Simulation summary

Within r²SCAN, a 2D sheet of SnPtS₂Se₂ (No. 12) (1L nanosheet) (remark: doubtful: it includes the strain energy of another functional's geometry) is found to have a ΔH_f of -0.48 eV atom⁻¹.